Simulation summary

We ran MACE-MPA-0 (machine-learned potential) on MnPt7Ge2 (I4/mmm) and found that its enthalpy of formation is -0.38 eV per atom.
When CuCd2GaSe4 (Pmn21) is calculated with r²SCAN, the enthalpy of formation is -0.65 eV per atom.
We ran MACE-MPA-0 (machine-learned potential) on Zr₂Nb₂Ta₄SiGe₃ (I4mm, No. 107) and found that its enthalpy of formation is -0.50 eV per atom.
We ran MACE-MPA-0 (machine-learned potential) on TiV₂Ta₃Ge₃ (Amm2, No. 38) and found that its enthalpy of formation is -0.41 eV per atom.